DFT results

According to ωB97X-D3(BJ), the gas-phase oxidative addition NbCp(CO)3 + SiH2Cl2 → Nb(SiH2Cl)CpCl(CO)3 has a Hirshfeld atomic charge on niobium in reactant 1 of 0.40 e, an internuclear distance of the reacting Si–Cl bond in the second reactant of 2.04 angstrom, a Mayer bond order (MBO) of the reactive Si–Cl bond in the second reactant of 1.18 and a Hirshfeld charge of the silicon atom in the second reactant of 0.35 e.